Q: What does HSE06 give for the polar orthorhombic Pca2_1 phase of HfO₂ with 12.5% of its cations replaced by Y clustered on neighbouring sites and 3.12% of its O sites vacant for charge compensation (cell and ions relaxed to zero stress, Hf₂₈Y₄O₆₂ cell, single-domain state, 1 along the long axis, 3 along P measured from the fluorite phase) (remark: not checked against measurements)?
A: The piezoelectric tensor component d31 is 2.0 pm/V, the piezoelectric tensor component d32 is -3.7 pm/V, the piezoelectric tensor component d15 is 3.1 pm/V and the piezoelectric tensor component d24 is 10.3 pm/V.

Task: estimate the LDA result for orthorhombic Pca2_1 HfO₂ with Y and Si on 12.5% and 6.25% of the cation sites and compensating V_O on 3.12% of the O sites (fully relaxed, one Hf₂₆Y₄Si₂O₆₂ special quasirandom structure (SQS), single-domain, x_1 along the long axis and x_3 along P, with P referenced to fluorite) (remark: not checked against measurements).
Answer: piezoelectric tensor component d31 -3.7 pm/V, piezoelectric tensor component d32 -2.2 pm/V, piezoelectric tensor component d15 0.2 pm/V and piezoelectric tensor component d24 11.1 pm/V

Q: What does HSE06 give for wurtzite-type GaN with antimony substituted on 25% of the cation sites (fully relaxed, single Ga₃₆Sb₁₂N₄₈ SQS, single domain) (remark: the same calculation in r2SCAN+rVV10 missed its lab check)?
A: The piezoelectric tensor component d31 is 1.3 pm/V and the piezoelectric tensor component d15 is -5.6 pm/V.

Q: What does r²SCAN+rVV10 give for polar orthorhombic ZrO₂ (No. 29) with La on 12.5% of cation sites, filling adjacent cation planes perpendicular to the b axis one after another, and compensating vacancies on 3.12% of O sites (cell and ions relaxed to zero stress, Zr₂₈La₄O₆₂ cell, single-domain state, 1 along the long axis, 3 along P measured from the fluorite phase) (remark: not checked against measurements; linear only in small strains)?
A: The piezoelectric tensor component d31 is 4.6 pm/V, the piezoelectric tensor component d32 is -6.2 pm/V, the piezoelectric tensor component d15 is -8.8 pm/V and the piezoelectric tensor component d24 is 7.0 pm/V.